Calculated properties

Cs4TlI3Cl2 (P1) was studied in r2SCAN+SOC, where its enthalpy of formation equals -1.8 eV atom⁻¹. Within DFT (r2SCAN), CdAg2GeTe2Se2 (C2) (+0.75% biaxial strain in the (100) plane) is found to have a calculated electronic band gap of 0.2 eV.